First-principles data

Cu2Pd3W (space group P4/mmm, no. 123), under biaxial strain of +1% in the (001) plane by HSE03 → theoretical band gap 0.00 eV
RhAsS (space group Pmn21) by DFT-PBEsol → shear modulus (Hill average) 85.29 GPa, Young's modulus (Hill average) 217.1 GPa, Poisson's ratio (Hill average) 0.273, longitudinal speed of sound in a polycrystal 6.216 km/s, transverse speed of sound in a polycrystal 3.475 km/s, elastic Debye temperature 452.9 K
CoNiAgSb4 (space group C2/m), -1% biaxial strain in the (010) plane by DFT-PBEsol → density of states within about 0.4 eV of the Fermi level 0.525 states/eV per atom, energy relative to the unstrained cell 1.221 meV/atom, mean in-plane stress, positive in tension -1.034 GPa
MnTl2F5 (space group P4/mmm, no. 123) by LDA+U → largest spin moment on one atom 3.731 μB
HfZn2SiO6 (space group R3, no. 146) by DFT-PBEsol → volume 9.9 Å³/atom
Sc4C2SbAs (space group P-6m2, no. 187) by DFT-r2SCAN → density of states within about 0.2 eV of the Fermi level 0.271 states/eV per atom
PtWS4 (space group P2/m, no. 10) by vdW-DF-C09 (remark: doubtful: it includes the strain energy of another functional's geometry) → energy of formation -0.54 eV/atom
B5PAs2Sb2 (space group I-4m2, no. 119) by DFT-r2SCAN → bulk modulus 128 GPa
Ti7Sn (space group I4/mmm), on the lattice of V7Sn by DFT-r2SCAN → density of states within about 0.2 eV of the Fermi level 1.025 states/eV per atom, shear modulus (Hill average) 30.81 GPa, Young's modulus (Hill average) 87.36 GPa, elastic constant C11 268.2 GPa, elastic constant C12 142.8 GPa, elastic constant C13 230.4 GPa
BaCrPO6 (space group P312), on the lattice of BaMoPO6 by DFT-HSE06 → net moment 0.11 μB/atom
As5P, nanosheet, both in-plane lattice constants changed by +1.5% by DFT-PBEsol → mean distance to the nearest neighbour 2.419 Å, height between the outermost atoms 2.570 Å, shortest distance from As to its first shell of neighbours 2.338 Å, longest distance from As to its first shell of neighbours 2.511 Å
TaNiGa2 (space group P4/mmm) by PET-OMat-S (machine-learned potential) (remark: without LO-TO splitting) → top optical phonon 239 cm-1